DFT results

Task: estimate the PBEsol result for RhAl₃ (P6₃/mmc, no. 194).
Answer: E_form -0.6 eV per atom

Task: estimate the r2SCAN result for ordered In₀.₅Al₀.₅Sb (C222, no. 21).
Answer: E_form 0.0 eV per atom

Task: estimate the HSE06 result for SrCaN₂H (P1̄, no. 2).
Answer: E_form -0.5 eV per atom

Task: estimate the PBEsol result for V₃Ru₂Ir (C2/m, no. 12).
Answer: E_form -0.3 eV per atom

Q: What does SevenNet-0 (machine-learned potential) give for HfTiGa2 (P4/mmm)?
A: The E_form is -0.5 eV per atom.

Task: estimate the HSE06 result for ZrRu₂TaN₄ (P2/m, no. 10) (remark: doubtful: it includes the strain energy of another functional's geometry).
Answer: E_form -0.6 eV per atom

Q: What does PBEsol give for rubidium tetrachlorochromate(II) (Rb₂CrCl₄) (I4/mmm, no. 139)?
A: The E_form is -1.6 eV per atom.

Q: What does HSE06 give for InSnI2Br (Cm)?
A: The E_form is -0.7 eV per atom.